Calculated properties

According to rev-vdW-DF2//r2SCAN+rVV10, the etch step (*Si)2(*SiF)Si• + NF3(g) → (*Si)2(*SiF)SiF + NF2(g) (the dangling bond taking F from NF3) on Si(100)-(2×1), with one F on each dimer atom (1.18 nm² cell) (remark: not checked against measurements) has an E_ads of the reactant (negative if bound) of -0.19 eV, a ΔE_rxn with reactants and products at infinite separation of -2.91 eV, an energy of reaction from infinitely separated reactants to surface-bound products prior to desorption of -3.03 eV and a desorption energy E_des of the volatile product of 0.12 eV. At the rev-vdW-DF2//r2SCAN+rVV10 level, the etch step F2(g) → 2 F (near the surface, with no covalent bond to it), with none of the surface's bonds parted, where F isn't free, but shares its unpaired electron with O, 2.0 Å away (the first reaction of F2 near the Si-O back bond of (*O)SiF3; once the site has reacted with 2 HF) on crystalline SiO₂ in the α-cristobalite form, (101) face, with 4.9 F atoms/nm² (1.63 nm² surface cell) (remark: not checked against measurements) shows a reactant adsorption energy before reaction (negative means binding) of -0.10 eV.